First-principles data

With r2SCAN meta-GGA, we obtain for O on As's site next to O on As's site in zinc-blende AlAs (space group F-43m) (charge +2, C2v symmetry) (remark: further local modes may be missing) a ⟨d(O–Al)⟩ (other O of the defect pair, 3 neighbors, 64-site cell, 1 k-point) of 1.925 Å, a mean O–Al distance (one O of the defect pair to 3 Al neighbours, 64-site cell, 1 k-point) of 1.925 Å and a net spin magnetic moment of 0 Bohr magnetons.